Calculated properties

The (110) surface of Ba2GaN [Pnma] was studied in r2SCAN, where its surface energy γ equals 0.49 J/m².

A (001)-oriented surface of CaIn₂S₄ (calcium indium sulfide) [Pnma] was studied in r2SCAN+rVV10, where its surface energy γ equals 0.74 J/m².

Within r2SCAN+rVV10, Cr3Si-type Nb₃Rh (310) is found to have a surface energy γ of 3.01 J/m².

The (011) surface of Na2Ga2GeS6 [Fdd2] was studied in r2SCAN, where its surface energy γ equals 0.43 J/m².

Within PBEsol, the (100) surface of BeGa2S4 [I-4] is found to have a surface energy γ of 0.64 J/m².

Within r2SCAN+rVV10, Pd₂Se (301) [Pnma] is found to have a surface energy γ of 0.85 J/m².

The (11-21) surface of Ti2Ni3Si [P63/mmc] was studied in r2SCAN, where its surface energy γ equals 2.52 J/m².

Within r2SCAN+rVV10, the (11-20) surface of rhombohedral KNbO3 [R3m] is found to have a surface energy γ of 1.23 J/m².

Within r2SCAN, PbSnTe₂ (100) [P4/mmm] is found to have a surface energy γ of 0.27 J/m².

Within r2SCAN, Sr₃AlO₄F (112) [I4/mcm] is found to have a surface energy γ of 1.01 J/m².

The (331) surface of Ta2MnOs [Fm-3m] was studied in r2SCAN, where its surface energy γ equals 2.74 J/m².

Within r2SCAN, ZrMoMn (101) [Cmcm] is found to have a surface energy γ of 2.24 J/m².

LaMg₃Rh (011) [P2₁/m] was studied in r2SCAN, where its surface energy γ equals 0.82 J/m².

KAgSn₃ (001) [I4mm] was studied in r2SCAN+rVV10, where its surface energy γ equals 0.59 J/m².

The (11-1) surface of Zn3Al2Te6 [C2] was studied in r2SCAN, where its surface energy γ equals 0.40 J/m².

Within r2SCAN+rVV10, the (010) surface of TiAs2O7 [C2/c] is found to have a surface energy γ of 0.99 J/m².

beta-lead orthovanadate (001) was studied in r2SCAN, where its surface energy γ equals 0.35 J/m².

Zr₆CoSb₂ (213̄0) [P6̄2m] (spin polarization neglected) was studied in r2SCAN, where its surface energy γ equals 1.64 J/m².

Within r2SCAN, LiBaN (011) [Pnma] is found to have a surface energy γ of 0.40 J/m².

The (100) surface of Zr3Zn [I4/mmm] was studied in PBEsol, where its surface energy γ equals 1.75 J/m².

La₃Pd₄Ga₇ (201̄) [C2/m] was studied in r2SCAN, where its surface energy γ equals 1.04 J/m².

Within r2SCAN+rVV10, the (0001) surface of In6WO12 [R-3] is found to have a surface energy γ of 0.98 J/m².

The (101) surface of Ca8Ta11SbO38 [P2] was studied in r2SCAN, where its surface energy γ equals 1.06 J/m².

Within r2SCAN, Ba₃Si₄P₆ (011) [P2₁/m] is found to have a surface energy γ of 0.61 J/m².

Within r2SCAN, L21 Co₂HfAl (331) is found to have a surface energy γ of 2.61 J/m².

Sc₂Nb₃Si₃ (011) [Amm2] was studied in r2SCAN+rVV10, where its surface energy γ equals 2.33 J/m².

Within r2SCAN, the (111) surface of Zr6Cu7Zn16 [Fm-3m] is found to have a surface energy γ of 1.66 J/m².

Within r2SCAN+rVV10, Rh₃Te₂ (100) [Cmcm] is found to have a surface energy γ of 1.09 J/m².

Ni₃GaGe₂ (0001) [P6/mmm] (spin polarization neglected) was studied in r2SCAN, where its surface energy γ equals 1.35 J/m².

Within r2SCAN, the (010) surface of Rb2FeO4 [Pnma] is found to have a surface energy γ of 0.29 J/m².

Within r2SCAN+rVV10, ThAg₂ (101̄2) [P6/mmm] is found to have a surface energy γ of 1.47 J/m².

Within r2SCAN, CaAu₃Sn₂ (001) [C2/m] is found to have a surface energy γ of 0.56 J/m².